Crystal, Space group, experiment, Theory, Result
Na2SrCoO4, "I-4, #82", -, r²SCAN+U shifted to the HSE06 gap, refractive index at long wavelengths 2.01; electronic permittivity 4.04; refractive index at 589 nm 2.15; birefringence at long wavelengths 0.444; birefringence at 589 nm 0.579; onset of direct absorption at 1 per μm 2.75 eV
C11H10BF2IN2, "P-1, #2", -, r²SCAN+rVV10 shifted to the HSE06 gap, refractive index at long wavelengths 1.99; electronic permittivity 3.97; refractive index at 589 nm 2.44; birefringence at long wavelengths 0.838; birefringence at 589 nm 1.724; onset of direct absorption at 1 per μm 2.40 eV
KSnBrF2, "P21/m, #11", -, r²SCAN+rVV10 shifted to the HSE06 gap, refractive index at long wavelengths 1.79; electronic permittivity 3.21; refractive index at 589 nm 1.84; birefringence at long wavelengths 0.132; birefringence at 589 nm 0.159; Abbe number 22
Bi2O3, "P63mc, #186", Bi2O3 (P21/c): refractive index = 2.45 (at 589 nm), r²SCAN shifted to the HSE06 gap, refractive index at long wavelengths 2.59; electronic permittivity 6.73; refractive index at 589 nm 2.77; birefringence at long wavelengths 0.015; birefringence at 589 nm 0.003; onset of direct absorption at 1 per μm 2.72 eV